We ran HSE06-D3(BJ)//r2SCAN+rVV10 on the reaction O-H* + RuCpEt(CO)2 → O-RuEt(CO)2* + CpH (RuCpEt(CO)2 = dicarbonyl(cyclopentadienyl)(ethyl)ruthenium) at a full inhibitor layer of acetic acid (bound by AcOH + OH* → C2H3O2* + H2O; 0.7 per nm²) on methylated amorphous SiO2 (a model of SiOCH), with 2.8 Si-CH3 and 1.4 OH per nm² (1.45 nm² cell) (remark: not checked against measurements; one patch of a glass that a learned potential made; the slab may have a lower form) and found that its transition-state energy relative to the separated reactants is 1.21 eV, its E_a from the adsorbed state is 1.88 eV, its TS energy on the inhibited surface relative to that on the uninhibited surface, each at its best site is 0.69 eV, its reaction energy from the separated reactants to the adsorbed products is 0.89 eV and its ΔE_rxn (separated reactants → separated products) is 1.93 eV.

When the reaction SiH2I2 → SiH2I* + I* on amorphous Si3N4 with 4.3 NH2 and 4.3 NH per nm² (1.16 nm² cell) is calculated with ωB97M-V//r2SCAN+rVV10 (remark: r2SCAN+rVV10 missed its lab check on barriers; its edge-sharing tetrahedra may be unusually reactive; one patch of a glass that a learned potential made; the slab has a lower form), the transition-state energy relative to the separated reactants is -0.15 eV.

We ran r2SCAN+rVV10 on the reaction O-[C3H9Si]* + HfCp2Cl2 → O-Hf(C5H5)2Cl* + [C3H9Si]Cl (HfCp2Cl2 = dichlorobis(cyclopentadienyl)hafnium) at a full inhibitor layer of (dimethylamino)trimethylsilane (bound by SiMe3(NMe2) + H* → SiC3H9* + C2H7N; 2.5 per nm²) on a-HfO2 with an OH site density of 6.7 sites/nm² (surface cell area 1.19 nm²) (remark: not checked against measurements; a higher saddle may lie on the way; an unconfirmed saddle; one patch of a glass that a learned potential made) and found that its transition-state energy relative to the separated reactants is 2.65 eV and its E_a from the adsorbed state is 3.44 eV.

When the reaction [C2H5O]* + Ru(PhEt)(Et-chd) → [C2H5O]Ru(PhEt)* + Et-chd (Ru(PhEt)(Et-chd) = (1-ethyl-1,4-cyclohexadiene)(ethylbenzene)ruthenium) at a full inhibitor layer of ethanol (bound by EtOH → C2H5O* + ½ H2; 5.7 per nm²) on Ru (0001), bare (surface cell area 1.57 nm²) is calculated with optB88-vdW//r2SCAN+rVV10 (remark: not checked against measurements; from a constrained structure, not a true saddle; the products lie above the transition state), the transition-state energy relative to the separated reactants is 1.31 eV.

We ran optB88-vdW//r2SCAN+rVV10 on the reaction O-H* + MoO2Cl2 → O-MoO2Cl* + HCl at a full inhibitor layer of hexafluoroacetylacetone (enol) (bound by Hhfac + OH* → C5HO2F6* + H2O; 2.7 per nm²), less one molecule per cell, on a-Al2O3 with an OH site density of 7.2 sites/nm² (surface cell area 1.11 nm²) (remark: not checked against measurements; one patch of a glass that a learned potential made; the slab has a lower form) and found that its transition-state energy relative to the separated reactants is -0.05 eV, its E_a from the adsorbed state is 0.72 eV, its reaction energy from the separated reactants to the adsorbed products is -0.29 eV and its ΔE_rxn (separated reactants → separated products) is -0.16 eV.

We ran r2SCAN+rVV10 on the reaction [C2H3O2]* + Mo(C6H6)2 → [C2H3O2]Mo(C6H6)* + C6H6 at a full inhibitor layer of acetic acid (bound by AcOH → C2H3O2* + ½ H2; 7.4 per nm²) on bare W(110) (1.48 nm² cell) (remark: not checked against measurements; a lower path may exist; a structure isn't fully relaxed; from a constrained structure, not a true saddle) and found that its transition-state energy relative to the separated reactants is 2.15 eV.

When the reaction Ru(EtCp)(dmpd) → Ru(EtCp)* + dmpd* (Ru(EtCp)(dmpd) = (2,4-dimethylpentadienyl)(ethylcyclopentadienyl)ruthenium) on Mo (110), bare (surface cell area 1.12 nm²) is calculated with RPBE//r2SCAN+rVV10 (remark: r2SCAN+rVV10 missed its lab check on barriers; a higher saddle may lie on the way), the transition-state energy relative to the separated reactants is 0.16 eV and the largest barrier from a minimum on the path itself is 0.77 eV.